Calculated properties

single H<sub>2</sub> molecule on suspended graphene with a one-ring hexavacancy whose 6 edge carbons are substituted by nitrogen by HSE06-D3(BJ) on r2SCAN+rVV10 geometries (remark: r2SCAN+rVV10 missed its lab check on the few such cases measured; one such state, which may not be the lowest) → energy relative to the free gas (dissociated and chemisorbed) -1.85 eV
isolated NH<sub>3</sub> molecule on a freestanding monolayer of hexagonal BN with a four-atom nanopore (one nitrogen atom and its three neighbors missing) whose 6 rim atoms are replaced by oxygen by rev-vdW-DF2 on r2SCAN+rVV10 geometries (remark: r2SCAN+rVV10 missed its lab check on the few such cases measured; partly strain, at r2SCAN+rVV10's lattice constant) → energy of the penetration transition state with respect to the free gas 1.04 eV, permeation barrier from the physisorbed state 1.31 eV